Simulation summary

1. cubic diamond (carbon), (Be_C–Mg_C) defect complex, charge -1, spin 1/2, about Cs symmetry, nucleus: Mg with 1 Be at 1.91 Å and 8 C at 1.94 to 2.57 Å, part of the defect, 2.01 Å from the atom with the most spin: PBEsol on HSE06 geometries ²⁵Mg quadrupolar coupling constant CQ 14.5 MHz, local spin population from Voronoi analysis 0.052 electrons